At the PET-OMAD-S (machine-learned potential) level, hexagonal AlB5Sb6 (No. 189) (remark: doubtful: it includes the strain energy of another functional's geometry) shows an energy of formation of 0.9 eV/atom.
According to optB88-vdW, hexagonal NbSnS4 (No. 187) has an energy of formation of -0.7 eV/atom.